r2SCAN meta-GGA gives an O atom (bonded to 2 In and 2 Ga; 3.80 Å from the defect) at interstitial H (charge +1; as a hydroxyl; nearest metals Zn at 2.4 Å, Zn at 2.5 Å, Zn at 2.6 Å, Ga at 2.6 Å and In at 2.6 Å) in amorphous InGaZnO4 cooled from the melt at 270 K/ps (remark: not checked against measurements; a learned potential made the glass; without the cell's charged background, about 0.2 eV higher per unit of positive charge; with the core hole its sign may differ) an initial-state O 1s binding energy relative to the average for oxygen in the defect-free film of 0.61 eV and a change in the atom's initial-state O 1s binding energy on introducing the defect of 0.06 eV.